ZrTi3Si4 in Pm | PBE+D2 | average DOS within approximately ±0.4 eV of the Fermi level 0.389 states/eV per atom
CsB3C5 in Amm2 | DFT (PBEsol) (remark: doubtful) | average DOS within approximately ±0.4 eV of the Fermi level 0.176 states/eV per atom
Cu$_{3}$Fe in P4/mmm, (110) surface plane, 5.4 Å thick film | DFT (PBE) | average nearest-neighbor distance 2.507 angstrom | slab thickness between the outermost nuclei 3.610 angstrom | separation of the closest pair of atoms 2.440 angstrom
Ga$_{3}$P$_{2}$As in P3m1, (11$\bar{2}$0) surface plane, 5.8 Å thick film | DFT (PBEsol) | calculated band gap 0.25 eV
Mg$_{3}$SeTe$_{2}$ in I$\bar{4}$m2, Mn$_\text{Mg}$ (next to 2 Se and 2 Te), 6.67% Mn doping | LAK | calculated largest energy gap near the Fermi level 2.865 eV | calculated energy gap between occupied and unoccupied states 2.865 eV
Zn$_{3}$GeO$_{4}$ in R3m | HSE06@PBE (remark: doubtful: the cell's symmetry or starting geometry may have kept it from a lower structure) | calculated largest energy gap near the Fermi level 0.924 eV | calculated energy gap between occupied and unoccupied states 0.924 eV
Si2CGe in Pmc21, (110) surface, 9.0 Å film | PBE+D3 | ionization potential (IP) 4.89 eV
InSc$_{2}$YN$_{4}$ in I$\bar{4}$m2 | PET-MAD-S 1.6 (machine-learned potential) | Hill shear modulus 124.5 GPa | E$_{VRH}$ 304.7 GPa | elastic stiffness c11 330.4 GPa | elastic stiffness c12 102.0 GPa | elastic stiffness c13 114.2 GPa | elastic stiffness c33 329.8 GPa
SnGeSi$_{2}$O$_{8}$ in P1 | SevenNet-l3i5+D3(BJ) (machine-learned potential) | heat of formation -2.13 eV/atom
Al$_{2}$PAs in P$\bar{4}$m2, neutral P$_\text{Al}$, relative to the pure elements, supercell of 32 atoms | DFT-LDA (remark: doubtful: it includes the strain energy of another functional's geometry) | ΔE$_{f}$ 2.78 eV
Ni3Al5 in P4/mmm | r2SCAN meta-GGA (remark: doubtful: it includes the strain energy of another functional's geometry) | heat of formation -0.46 eV/atom
ZnMgO$_{2}$ in Pmn2$_{1}$, neutral Zn$_\text{Mg}$, relative to the pure elements, supercell of 32 atoms | DFT-LDA (remark: doubtful: it includes the strain energy of another functional's geometry) | ΔE$_{f}$ 2.55 eV
W$_{2}$SSe$_{3}$ in P3m1, neutral O$_\text{i}$, supercell of 24 atoms | HSE06@PBE | calculated largest energy gap near the Fermi level 1.167 eV | calculated energy gap between occupied and unoccupied states 1.167 eV
L10-ordered GaMn, (110) surface plane, 11.5 Å thick film | r2SCAN meta-GGA (remark: doubtful: it includes the strain energy of another functional's geometry) | surface energy per unit area 1.22 J/m^2
GaCuI$_{4}$ in C2/m, two-dimensional structure, 1 layer thick | PET-OMat-S+D3(BJ) (machine-learned potential) | cleavage energy E$_{cl}$ 0.29 J/m^2
HfPtSi in F-43m, neutral Pt vacancy, 24-atom cell, from the pure elements | DFT (PBE) | ΔE$_{f}$ 3.06 eV